Calculated properties

compound, space group, system, functional, mean NN distance [Å], film thickness t from the outermost nuclear positions [Å], closest atom–atom distance [Å]
SrRuAlO6(11-20), P312, t_film = 5.0 Å, PBEsol, 1.853, 6.384, 1.663